Simulation summary

When In2AsN [P2_1, monoclinic] is calculated with r²SCAN+rVV10, the volume is 21.6 Å³/atom.
We ran r²SCAN+rVV10 on La2PdS5 [P2_1, monoclinic] and found that its volume is 21.6 Å³/atom.